Computed values

[r²SCAN+rVV10] hydroxylated rutile SnO2(110), with 4.7 terminal OH and 4.7 bridging OH per nm², surface O atom (bonded to Sn, and to Sn of the adsorbate; 0.1 Å above the adsorbate-free surface's top heavy atom) beside the adsorbed product of the step O-H* + O-Sn(NMe2)3* → (O)2Sn(NMe2)2* + HNMe2 (earlier: Sn(NMe2)4 binds at O-H and loses NMe2 as HNMe2), coverage 0.78 per nm² (remark: the product may have lower forms): bond distance R(O–Sn) = 2.02 Å, d(O–Sn_ads) = 1.93 Å